Computed values

At the GGA-PBEsol level, the (21-30) face of Ir2Sn3 in No. 194 shows a workfunction of 4.54 eV.
At the r²SCAN+rVV10 level, Si3As4 in No. 215 shows a D_calc of 4.27 g cm⁻³, an E_hull (compound itself excluded from the hull) of 53 meV/atom and a cohesive energy Ec of 3.87 eV atom⁻¹.